{"formula": "TaNaOCl4", "sg": "C2/m, #12", "xc": "rev-vdW-DF2", "remark": "without LO-TO splitting", "highest zone-center phonon frequency [cm-1]": 480}
{"formula": "intermetallic IrRhCoCu", "sg": "P3m1, #156", "xc": "PBEsol", "remark": "without LO-TO splitting", "highest zone-center phonon frequency [cm-1]": 297}
{"formula": "manganese cobalt aluminum boride Mn2CoAl2B2", "sg": "Cmmm, #65", "xc": "PET-OMat-S (machine-learned potential)", "remark": "without LO-TO splitting", "highest zone-center phonon frequency [cm-1]": 883}
{"formula": "HgSbTeI", "sg": "Cm", "xc": "PBEsol", "remark": "without LO-TO splitting", "highest zone-center phonon frequency [cm-1]": 174}
{"formula": "intermetallic Nb2Mo3", "sg": "P4/mmm, #123", "xc": "PBEsol", "remark": "without LO-TO splitting", "highest zone-center phonon frequency [cm-1]": 263}
{"formula": "Pb6STe5", "sg": "P-3m1", "xc": "PET-OMat-S (machine-learned potential)", "remark": "without LO-TO splitting", "highest zone-center phonon frequency [cm-1]": 187}
{"formula": "Na3H2I", "sg": "Immm, #71", "xc": "PBEsol", "remark": "without LO-TO splitting", "highest zone-center phonon frequency [cm-1]": 776}
{"formula": "intermetallic Ti3Mo2Al", "sg": "P4/mmm, #123", "xc": "PET-OMat-S (machine-learned potential)", "remark": "without LO-TO splitting", "highest zone-center phonon frequency [cm-1]": 303}
{"formula": "Y2SbTe", "sg": "R-3m", "xc": "PET-OMat-S (machine-learned potential)", "remark": "without LO-TO splitting", "highest zone-center phonon frequency [cm-1]": 172}
{"formula": "palladium telluride Pd8Te", "sg": "I4/mmm, #139", "xc": "PET-MAD-S 1.6 (machine-learned potential)", "remark": "without LO-TO splitting", "highest zone-center phonon frequency [cm-1]": 178}
{"formula": "rubidium silver iodide RbAgI2", "sg": "I-4m2, #119", "xc": "PBEsol", "remark": "without LO-TO splitting", "highest zone-center phonon frequency [cm-1]": 109}
{"formula": "Al2GaP2Sb", "sg": "Cm, #8", "xc": "PBEsol", "remark": "without LO-TO splitting", "highest zone-center phonon frequency [cm-1]": 434}